{"formula": "amorphous InGaZnO4 of low density (4.75 g/cm³)", "case": "O atom (neighbours Zn at 1.91 Å (which has 4 O), In at 2.07 Å (4 O), In at 2.20 Å (5 O); 2.87 Å from the defect) at an O vacancy (charge 0; the missing O was bonded to 3 In; nearest metals In at 1.8 Å, In at 1.9 Å, In at 2.3 Å, Ga at 3.2 Å and Zn at 3.6 Å)", "xc": "LAK ΔSCF on r2SCAN geometries", "remark": "not checked against measurements; a learned potential made the glass", "O 1s core-level binding energy shift relative to the O average in the defect-free film [eV]": -0.65}